| Compound | System | Functional | Result |
|---|---|---|---|
| initial complex formed between MoI$_{4}$ and HCOOH in the gas phase before protolytic cleavage to Mo(HCOO)I$_{3}$ and HI | spin triplet | ωB97X-D3(BJ) | r(H–I) for the bond made in the reaction 2.61 Å; MBO(H–I) for the bond formed during the reaction 0.09 |
| gas-phase formation of MoO$_{2}$(SiCl$_{3}$)I and HI from MoO$_{2}$I$_{2}$ and SiHCl$_{3}$ by silylation | - | ωB97X-D3(BJ) | r_H–I (new bond in product 2) 1.61 Å; H-I Mayer BO (bond formed, product 2) 0.99 |
| initial complex formed between HfI$_{4}$ and CH$_{3}$CH$_{2}$OH in the gas phase before protolytic cleavage to Hf(CH$_{3}$CH$_{2}$O)I$_{3}$ and HI | singlet state | ωB97X-D3(BJ) | r(H–I) for the bond made in the reaction 2.79 Å; MBO(H–I) for the bond formed during the reaction 0.04 |
| initial complex formed between Ti(CH$_{3}$O)$_{2}$I$_{2}$ and CH$_{3}$OH in the gas phase before protolytic cleavage to Ti(CH$_{3}$O)$_{3}$I and HI | singlet state | ωB97X-D3(BJ) | r(H–I) for the bond made in the reaction 2.73 Å; MBO(H–I) for the bond formed during the reaction 0.04 |